First-principles data

Formula, System, Functional, Result
the reaction Ru(C2H5)Cp(CO)2* + O* → Ru(CH3CH)Cp(CO)2* + OH* on Ru(10-11), -, rev-vdW-DF2, C-H distance in the transition state (breaking bond) 1.45 Å; H-O distance in the transition state (forming bond) 1.33 Å; magnitude of the transition state's imaginary frequency (rigid slab) 1499 cm-1; net Bader charge on the adsorbate in the transition state -1.66 e; zero-point correction to the forward barrier -0.13 eV
reaction Mo(Cp)* + O* → Mo(cyclo[CCHCHCHCH])* + OH* on Mo(321), -, rev-vdW-DF2, C-H distance in the transition state (breaking bond) 1.50 Å; H-O distance in the transition state (forming bond) 1.26 Å; magnitude of the transition state's imaginary frequency (rigid slab) 1478 cm-1; net Bader charge on the adsorbate in the transition state -1.95 e; zero-point correction to the forward barrier -0.11 eV
the reaction Rh(MeCp)(chd)* → Rh(cyclo[C(CH2)CHCHCHCH])(chd)* + H* on Rh(111), "chd: 1,3-cyclohexadiene", rev-vdW-DF2, C-H distance in the transition state (breaking bond) 1.43 Å; magnitude of the transition state's imaginary frequency (rigid slab) 825 cm-1; net Bader charge on the adsorbate in the transition state 0.16 e; zero-point correction to the forward barrier -0.13 eV